Computed values

With r²SCAN, we obtain for Zn2Rh3Sb (P-3m1, no. 164) (+1% uniaxial strain along [11-20]) a lattice constant a of 4.338 Å, a lattice constant c of 5.318 Å, a density of 10.68 g/cm³, a mean distance to the nearest neighbour of 2.587 Å, a shortest distance from Sb to its first shell of neighbours of 2.641 Å and a longest distance from Sb to its first shell of neighbours of 2.659 Å.